## Cr₇Al [I4/mmm]
r2SCAN results
remark: doubtful: the cells may be in different spin or electronic states, so their differences needn't come from the stated change
wavenumber of the lowest-lying optical phonon at the Brillouin zone centre (negative if imaginary): 202.7 cm-1